Compound, Space group, Case, Method, ΔE_sub [eV]
2H-MoTe2, P6_3/mmc, "Ir substitutional on Mo (Ir_Mo), 1 of 8 replaced", SCAN+rVV10, 1.50